{"compound": "cubic ScMgRbF6", "space_group": "F-43m, No. 216", "method": "r2SCAN meta-GGA", "mean atomic volume [Å3/atom]": 14.6}